Simulation summary

r2SCAN run on Mg9LaGa3 intermetallic (space group P-1), Ag_{Mg} center (12-fold site), on 1 of 18 sublattice sites finished: unit-cell parameter a = 5.689 Å, b = 7.502 Å, c lattice constant = 7.539 Å, average distance from the dopant site to its 12 nearest neighbors = 3.057 Å, relative change in volume per atom = -1.601 %
r2SCAN run on ordered In0.75Al0.25N (space group Pm), Ti_{Al} center (site 1 of 2), on 1 of 4 sublattice sites finished: unit-cell parameter a = 5.581 Å, b = 3.437 Å, c lattice constant = 11.99 Å, average distance from the dopant site to its 4 nearest neighbors = 1.971 Å, relative change in volume per atom = 1.505 %